amorphous SiO2 with 4.1 OH per nm², bis(1-dimethylamino-2-propoxo)nickel adsorbed, 1.45 nm² cell, gas at 10 Pa
functional: transition-state theory on r2SCAN+rVV10
remark: not checked against measurements; one patch of a glass that a learned potential made; the slab has a lower form
log10 of the equilibrium site occupancy (fraction of sites) by the intact molecule at 250 °C, neglecting reactions: 0.0